Calculated properties

According to r²SCAN, an O atom (bonded to 1 In, 1 Ga and 2 Zn; 2.73 Å from the defect) at interstitial H (charge -1; as H on metal; nearest metals In at 2.0 Å, In at 2.0 Å, Zn at 2.4 Å, Zn at 2.9 Å and In at 3.1 Å) in amorphous InGaZnO4 of low density (5.53 g/cm³) (remark: not checked against measurements; a learned potential made the glass; usually not the lowest form at this charge; without the cell's charged background, about 0.2 eV higher per unit of positive charge; with the core hole its sign may differ) has an O 1s XPS binding energy shift (initial-state approximation) referenced to the mean of all O sites in the defect-free film of 0.02 eV and an initial-state O 1s core-level binding energy shift relative to the same atom in the defect-free structure of -0.06 eV. According to r²SCAN, an O atom (bonded to 2 In and 2 Zn; 3.19 Å from the defect) at an O vacancy holding one H (charge -1; as H on metal; the missing O was bonded to 1 In and 3 Zn; nearest metals Zn at 1.5 Å, Zn at 2.0 Å, Zn at 2.1 Å, In at 2.1 Å and In at 3.5 Å) in non-crystalline In-Zn oxide of metal composition In:Zn = 1:3 (remark: not checked against measurements; a learned potential made the glass; it may ionize in a larger cell; metals trap two of the electrons, and in HSE06 such forms are almost never as stable as charge +1; without the cell's charged background, about 0.2 eV higher per unit of positive charge; with the core hole its sign may differ) has an O 1s XPS binding energy shift (initial-state approximation) referenced to the mean of all O sites in the defect-free film of -0.28 eV and an initial-state O 1s core-level binding energy shift relative to the same atom in the defect-free structure of 0.01 eV. At the r²SCAN level, an O atom (bonded to 2 In and 1 Ga; 3.06 Å from the defect) at an O vacancy holding two H (charge 0; as two H on metals; the missing O was bonded to 4 In; nearest metals In at 1.9 Å, In at 2.2 Å, In at 2.4 Å, In at 2.4 Å and Ga at 3.4 Å) in amorphous multicomponent oxide with In, Ga and Zn cations in a mole ratio of 3:1:2 (remark: not checked against measurements; a learned potential made the glass; with the core hole its sign may differ) shows an O 1s XPS binding energy shift (initial-state approximation) referenced to the mean of all O sites in the defect-free film of -0.13 eV and an initial-state O 1s core-level binding energy shift relative to the same atom in the defect-free structure of 0.25 eV. According to r²SCAN, an O atom (bonded to 2 In and 2 Zn; 2.87 Å from the defect) at an O vacancy holding one H (charge +1; as H on metal; the missing O was bonded to 1 In and 2 Zn; nearest metals Zn at 1.9 Å, In at 2.0 Å, Zn at 2.0 Å, In at 3.2 Å and Zn at 3.3 Å) in non-crystalline In-Zn oxide of metal composition In:Zn = 1:2 (remark: not checked against measurements; a learned potential made the glass; without the cell's charged background, about 0.2 eV higher per unit of positive charge; with the core hole its sign may differ) has an O 1s XPS binding energy shift (initial-state approximation) referenced to the mean of all O sites in the defect-free film of 0.28 eV and an initial-state O 1s core-level binding energy shift relative to the same atom in the defect-free structure of 0.19 eV. At the r²SCAN level, an O atom (bonded to 4 In; to 3 In and 1 Zn without the defect; 3.45 Å from the defect) at interstitial H (charge -1; as a hydroxyl; nearest metals Zn at 2.5 Å, In at 2.6 Å, In at 2.8 Å, In at 2.9 Å and In at 2.9 Å) in non-crystalline In-Zn oxide of metal composition In:Zn = 5:1 (remark: not checked against measurements; a learned potential made the glass; it may ionize in a larger cell; metals trap two of the electrons, and in HSE06 such forms are almost never as stable as charge +1; includes a lasting rearrangement of the glass; without the cell's charged background, about 0.2 eV higher per unit of positive charge; with the core hole its sign may differ) shows an O 1s XPS binding energy shift (initial-state approximation) referenced to the mean of all O sites in the defect-free film of -0.02 eV and an initial-state O 1s core-level binding energy shift relative to the same atom in the defect-free structure of -0.57 eV. According to r²SCAN, an O atom (bonded to 4 Zn; 3.90 Å from the defect) at interstitial H (charge +1; as a hydroxyl; nearest metals Zn at 2.5 Å, Zn at 2.5 Å, Zn at 2.6 Å, Zn at 2.7 Å and Zn at 2.8 Å) in non-crystalline In-Zn oxide of metal composition In:Zn = 1:5 (remark: not checked against measurements; a learned potential made the glass; includes a lasting rearrangement of the glass; without the cell's charged background, about 0.2 eV higher per unit of positive charge; with the core hole its sign may differ) has an O 1s XPS binding energy shift (initial-state approximation) referenced to the mean of all O sites in the defect-free film of 0.38 eV and an initial-state O 1s core-level binding energy shift relative to the same atom in the defect-free structure of 0.00 eV. According to r²SCAN, an O atom (bonded to 3 Ga; 3.44 Å from the defect) at an O vacancy holding one H (charge +1; as H on metal; the missing O was bonded to 3 Ga; nearest metals Ga at 1.7 Å, Ga at 1.8 Å, Ga at 2.4 Å, Ga at 3.0 Å and Ga at 3.1 Å) in glassy Ga2O3 (remark: not checked against measurements; a learned potential made the glass; includes a lasting rearrangement of the glass; without the cell's charged background, about 0.2 eV higher per unit of positive charge; with the core hole its sign may differ) has an O 1s XPS binding energy shift (initial-state approximation) referenced to the mean of all O sites in the defect-free film of 0.04 eV and an initial-state O 1s core-level binding energy shift relative to the same atom in the defect-free structure of -0.03 eV. At the r²SCAN level, an O atom (bonded to 1 In and 2 Ga; 2.87 Å from the defect) at interstitial H (charge +1; as a hydroxyl; nearest metals In at 2.8 Å, Ga at 2.9 Å, In at 2.9 Å, In at 3.1 Å and In at 3.1 Å) in non-crystalline In-Ga oxide of metal composition In:Ga = 3:1 (remark: not checked against measurements; a learned potential made the glass; includes a lasting rearrangement of the glass; without the cell's charged background, about 0.2 eV higher per unit of positive charge; with the core hole its sign may differ) shows an O 1s XPS binding energy shift (initial-state approximation) referenced to the mean of all O sites in the defect-free film of 0.04 eV and an initial-state O 1s core-level binding energy shift relative to the same atom in the defect-free structure of -0.01 eV.